First-principles data

Crystal & Symmetry & Case & Method & Remark & Result \\
\hline
wurtzite GaN & No. 186 & complex of a substitutional S impurity at the N site and a N-site vacancy (SN–VN), most stable configuration of each charge state & DD-r2SCAN & its two charges lie on unlike sites or axes; not checked against measurements & E(+1/0) - E$_{VBM}$ 2.85 eV; pressure coefficient of ε(+1/0) − E$_V$ 0 meV/GPa; shift per unit pressure of the (+1/0) trap depth measured from the conduction band edge, E$_C$ − E$_T$ 37 meV/GPa \\
TaN & No. 189 & interstitial I ($\mathrm{I_{i}}$) diffusion, in its stable configuration I displaces N and occupies its site, along [001], where diffusion is fastest, HI and H$_2$ partial pressures of 1 bar each, dilute limit assumed, compound formation neglected & RPBE + harmonic transition-state theory on rescaled r2SCAN geometries and vibrations & not checked against measurements; the small cell strains the interstitial, raising its energy; the small cell strains the saddle, raising its energy; one saddle of the network is mostly a move of host atoms, with an assumed prefactor; a lower path may have been missed & log₁₀ of the permeability Φ (atoms m⁻¹ s⁻¹) at 100 °C -201.2; log₁₀ of the permeability Φ (atoms m⁻¹ s⁻¹) at 400 °C -104.3; log₁₀ of the permeability Φ (atoms m⁻¹ s⁻¹) at 800 °C -59.3 \\
SiCH3–ScSi(010) adsorption system (scandium/silicon surface termination, Miller indices in the c < a < b setting) & - & - & r2SCAN+rVV10//rev-vdW-DF2 & the same calculation in rev-vdW-DF2 missed its lab check & formation energy relative to CH$_4$(g), SiH$_4$(g) and H$_2$(g) -0.12 eV \\
oxygen vacancy in amorphous indium–gallium–tin oxide (In:Ga:Sn atomic ratio 1:1:1) & - & mean across sites & hybrid DFT (HSE06) & a learned potential made the glass; not checked against measurements; the RPA puts such levels lower in energy; some of its traps are shallow in r2SCAN, and may ionise in a larger cell & E$_{CBM}$ - E(+2/0) -0.38 eV; position of the +2/0 charge-state transition below the conduction band bottom, once each charge state has taken any downhill hop -0.40 eV; +2/0 charge transition level below the conduction-band edge, without any site change between charge states -0.22 eV \\
V_S near the a-Al$_2$O$_3$/1L-MoS$_2$ interface & - & 1.5 Å into the 2D MoS$_2$ monolayer from interface 1, 3 Mo nearest neighbours & r2SCAN+rVV10 & one site in one model; a broken-symmetry spin state; the same calculation in HSE06 missed its lab check & effective correlation energy U_eff at charge state -1 0.56 eV \\
RuTi & Pm-3m & C migration by the interstitial mechanism, at the highest saddle for diffusion in three dimensions, C next to 2 Ti and 2 Ru & DFT (r2SCAN) & - & net Bader charge of carbon -1.22 e; QTAIM atomic basin volume of C 9.2 Å^3 \\
vacant Ga site near the interface of pseudomorphic Al$_{0.25}$Ga$_{0.75}$N on GaN(0001) & - & interface 1: Ga-polar GaN(0001) against Al$_{0.25}$Ga$_{0.75}$N, site 1.0 Å into GaN with 4 N neighbours & DFT (r2SCAN) & one site in one model; a metastable level in HSE06; a broken-symmetry spin state; the same calculation in HSE06 missed its lab check & (+1/0) charge transition level above the VBM of GaN 0.04 eV \\
reaction of WOF$_4$(g) with 2 H$_2$O(g) to give W(s), 3/2 O$_2$(g) and 4 HF(g) & - & - & rev-vdW-DF2 & this method missed its lab check, putting depositions too far uphill & electronic reaction energy ΔE$_r$ 9.35 eV; Gibbs reaction energy at 200 °C, all gases at 1 bar each 7.63 eV; Gibbs reaction energy at 300 °C, all gases at 1 bar each 7.30 eV; Gibbs reaction energy at 400 °C, all gases at 1 bar each 6.97 eV \\
α-quartz SiO2(10-10) with 7.6 vicinal silanols per nm² & - & etch step (*O)Si(OH)3 + H2O(g) → *OH + Si(OH)4(g) (H2O breaking the last Si-O back bond; once the site has reacted with 2 H2O), 1.31 nm² cell & transition-state theory on HSE06-D3(BJ)//r2SCAN+rVV10 with a ωB97M-V cluster correction & r2SCAN+rVV10 missed its lab check on barriers; the products lie above the transition state & decadic logarithm of the barrier-crossing frequency per vacant site in s⁻¹ from the gas at 1 Torr and 250 °C -5.4; decadic logarithm of the barrier-crossing frequency per vacant site in s⁻¹ from the gas at 1 Torr and 600 °C -2.3; log10 of the rate constant in s⁻¹ for reaction from the adsorbed state at 25 °C -11.4; log10 of the rate constant in s⁻¹ for reaction from the adsorbed state at 250 °C -0.7; log10 of the rate constant in s⁻¹ for reaction from the adsorbed state at 600 °C 4.9 \\
Ti & No. 194 & isolated 0.93 nm thick (0001) slab, 4-layer slab at 300 K, current in the [11-20] direction, from site projections within atomic spheres & DFT (r2SCAN) & the relaxation wasn't fully converged; magnetic here, unlike the bulk, perhaps spuriously; functionals differ widely on its moments; very sensitive to the Fermi level & proportion of the total ballistic conductance G$_{bal}$ in atomic plane 1, counting from the top 23.8 %; proportion of the total ballistic conductance G$_{bal}$ in atomic plane 2, counting from the top 26.2 % \\
Cu interstitial in a-Ta$_2$N & - & largest interstitial voids as initial sites, relaxed, arithmetic mean over sites & DFT (r2SCAN) & not checked against measurements; a learned potential made the glass; an estimate, as the glass settled further at some sites & E$_{sol}$ (ref. bulk Cu) 0.25 eV \\
gaseous Pt(OH)2 & - & name: dihydroxoplatinum & binary-encounter-Bethe (BEB) theory on G0W0 levels//ωB97X-D3(BJ) & not checked against measurements; a ground state's spin is unsure & peak value of the total electron ionisation cross-section Q$_{ion}$ 10.8 Å²; energy of the electron-impact ionisation cross-section maximum 83 eV \\
C interstitial near the Al$_2$O$_3$/4H-SiC(0001) interface & - & Al$_2$O$_3$/4H-SiC(0001) Si-face interface 1, 3.1 Å into the amorphous Al$_2$O$_3$, neighbours 1 Al, 2 O at q = +2 and 4 Al at q = -4 & HISS & one site in one model; its depth differs with its charge; the same calculation in HSE06 missed its lab check & effective correlation energy U_eff at charge state +1 0.00 eV; effective correlation energy U_eff at charge state 0 0.79 eV \\
a-InGaZnO (In:Ga:Zn = 3:1:1) & - & In atom (bonded to 6 O; 3.64 Å from the defect) at an O vacancy (charge +2; the missing O was bonded to 3 In and 1 Zn; nearest metals In at 2.5 Å, In at 2.6 Å, Zn at 2.7 Å, In at 2.9 Å and In at 3.4 Å) & LAK on r2SCAN geometries & such values missed their lab check, which had only other elements; a learned potential made the glass & C_Q(¹¹⁵In) -264 MHz \\
4H-SiC & No. 186 & complex of a substitutional Mg impurity at the Si site and a substitutional P impurity at the C site (MgSi–PC), 4H polytype, charge +2, spin 3/2, on the quasi-cubic site of C and the quasi-cubic site of Si, about C3v symmetry, nucleus: P with 3 Si at 2.17 Å and 1 Mg at 2.39 Å, part of the defect, 3.18 Å from the atom with the most spin & DD-PBE0 on HSE06 geometries & the isotropic part lacks core polarization & ³¹P Fermi contact hyperfine constant 123 MHz; dipolar ³¹P hyperfine coupling T (A∥ = A$_{iso}$ + 2T) 25.6 MHz \\
a-InGaZnO (In:Ga:Zn = 4:1:1) & - & Ga atom (bonded to 4 O; 2.78 Å from the defect) at interstitial H (charge -1; as H on metal; nearest metals Zn at 1.7 Å, In at 1.8 Å, Ga at 2.8 Å, In at 3.3 Å and In at 3.4 Å) & LAK on r2SCAN geometries & such values missed their lab check; a learned potential made the glass; usually not the lowest form at this charge & gallium-71 quadrupolar coupling C_Q 10.9 MHz \\
(0001) surface of β-Si$_3$N$_4$ terminated by NH$_2$ (6.0 nm⁻²) and NH (6.0 nm⁻²) & - & etch step (*N)2(*NH)Si(OH) + H2O(g) + NH3(g) → (*N)(*NH)Si(OH)2 + *NH + NH3(g) (H2O breaking the Si-N back bond (to *N), with NH3 as the proton's relay), computational cell spanning 1.50 nm² in the surface plane & r2SCAN+rVV10 & not checked against measurements; a better way to the gas may need less & desorption energy E$_{des}$ of the volatile product 0.30 eV \\
monolayer GaSe-type InS on a polar monolayer of α-In2Se3-type In2S3 & - & 1×1 on 1×1 cells, the polar layer strained to fit, the polar layer's dipole towards GaSe-type InS, which lies on its fourfold side & r2SCAN+rVV10 & not checked against measurements & valence band edge relative to the vacuum level above the top surface (at 0.25 of the distance from Γ to M) -5.760 eV; VBM weight on layer 1 from the bottom 100 %; VBM weight on layer 2 from the bottom 0.00 %; zone-center conduction-band minimum (CBM) measured from the upper-surface vacuum level -4.475 eV; layer-projected weight of the conduction band minimum (CBM) on layer 1 from the bottom 30 %; layer-projected weight of the conduction band minimum (CBM) on layer 2 from the bottom 70 % \\
P42/nmc-phase Hf$_{0.5}$Zr$_{0.5}$O$_2$ whose cation sites are 6.25% Ho and whose O sites are 1.56% vacant, the vacancies compensating the dopant & - & zero pressure, one Hf$_{15}$Zr$_{15}$Ho$_2$O$_{63}$ SQS & DFT (LDA) & the same calculation in r2SCAN+rVV10 missed its lab check & energy relative to the polar o-phase (Pca2_1) 2.0 meV per formula unit \\
Sn on Ga's site near the interface of amorphous SiO2 on amorphous InGaZnO4 (model 2) & - & 6.3 Å into the amorphous InGaZnO4 from interface 1, at a site bonded to 4 O & hybrid DFT (HSE06) & one site in one model & M$_{tot}$ (spin) for charge state +1 0.00 Bohr magnetons; nearest-neighbor distance of the Sn atom, to O, charge state +1 1.979 angstrom; q$_{IAO}$(Sn), charge state +1 1.72 e \\
diamond cubic Si & No. 227 & complex of a substitutional S impurity and a substitutional Zn impurity (SSi–ZnSi), charge +1, spin 1/2, about Cs symmetry, nucleus: Si with 3 Si at 2.32 to 2.36 Å and 1 Zn at 2.41 Å, with the most spin, mean of 2 alike & PBEsol on HSE06 geometries & probably depends on the cell's size; the isotropic part lacks core polarization & ²⁹Si isotropic hyperfine coupling constant -33.4 MHz; axial component b of the ²⁹Si hyperfine tensor (A∥ = a + 2b) -12.2 MHz \\
bare wurtzite ZnO(10-10) & - & reaction SiCl4 → SiCl3* + Cl* (dissociative adsorption), calculated in a cell of 1.34 square nanometers & r2SCAN+rVV10 & - & Si–O interatomic distance for the new bond in the product structure 1.62 angstrom; Cl–Zn interatomic distance for the new bond in the product structure 2.28 angstrom \\
AlN(0001) with NH$_2$ on three in four of the top Al atoms and NH$_3$ on the rest & - & recoil ejection of NH3 from the surface, individual trajectory after a 2.618 eV surface-normal kick toward the vacuum on NH$_3$ as a whole, linked to the slab by 1 N–Al bond, its N located 0.61 Å below the uppermost atom, 1.00 nm² cell at 0 K & r2SCAN molecular dynamics & may be off, as the trajectory didn't conserve energy well & NH$_3$ displacement along the outward normal at t = 10.3 fs 0.52 angstrom; NH$_3$ displacement along the outward normal at t = 23.8 fs 1.04 angstrom; NH$_3$ displacement along the outward normal at t = 40.3 fs 1.50 angstrom; NH$_3$ displacement along the outward normal at t = 64.3 fs 2.03 angstrom; NH$_3$ displacement along the outward normal at t = 89.8 fs 2.51 angstrom; NH$_3$ displacement along the outward normal at t = 119.8 fs 3.01 angstrom \\
m-HfO$_2$ & - & complex of a substitutional In impurity at the Hf site and a Cu interstitial ($\mathrm{In_{Hf}}$–$\mathrm{Cu_{i}}$), charge +1, spin 1/2, about C1 symmetry, nucleus: Cu with 4 O at 1.90 to 1.93 Å, 1 In at 2.51 Å and 1 Hf at 2.58 Å, part of the defect and with the most spin & PBEsol on HSE06 geometries & transition-metal guests' couplings missed their lab check; the orbital term is left out, and may be large & axial hyperfine parameter b of copper-63 (A∥ = a$_{iso}$ + 2b) -206 MHz \\